Calculated properties

[a mean-field microkinetic model on optB88-vdW//rev-vdW-DF2 (worse than guessing on published processes)] Ru(C6H6)(chd)/HCOOH thermal ALD process for Ru on Ru(0001), doses: 10 Pa for 2 s then 100 Pa for 10 s, with 5 s purges, chd: 1,3-cyclohexadiene (remark: this model missed its lab check; the model has no sink for the precursor's carbon, so any that stays limits growth; no growth of Ru, with solid C favoured; that may be false, as this functional puts deposition too far uphill): net Ru gain per ALD cycle at a substrate temperature of 300 °C = 0.056 atoms/nm²